Computed values

Compound; Symmetry; Theory; Result
Al2IrZr6; P-62m; DFT-r2SCAN; "EFG Vzz (Al) 3.33 ×10²¹ V/m²; EFG asymmetry parameter η at the Al site 0.00; abs(CQ) for Al 11.8 MHz; highest ν_NQR(Al) 3.54 MHz"
Ag2LaCa2; P4/mbm; DFT-r2SCAN; "mean net atomic charge of Ca from Bader analysis 1.30 e; mean net atomic charge of La from Bader analysis 0.54 e; mean net atomic charge of Ag from Bader analysis -1.57 e"